Calculated properties

HfCuSi2, (100) film, about 7 Å thick by DFT-r2SCAN → vacuum work function 4.43 eV
triclinic Nb5Ta8(100) (space group P-1), 10.5 Å thick by DFT-r2SCAN → vacuum work function 4.10 eV
Hf2RuZn (space group P4/mmm), (110) surface, 11.4 Å film by DFT-r2SCAN → vacuum work function 4.30 eV
tetragonal MoW5(110) (space group P4/mmm), 8.9 Å thick by DFT-r2SCAN → vacuum work function 4.87 eV
orthorhombic Au4Pd3(010) (space group Immm), 7.9 Å thick by MS0 → vacuum work function 5.19 eV
rhombohedral Mo2VC2(11-20) (space group R-3m), 7.4 Å thick by DFT-PBEsol → vacuum work function 4.16 eV
monoclinic Al2Zn4Sc3(001) (space group C2/m), 7.3 Å thick by HSE03 → vacuum work function 3.86 eV
Mg3Zn9Al2 (space group Immm), (010) surface, 9.5 Å film by DFT-r2SCAN → vacuum work function 4.30 eV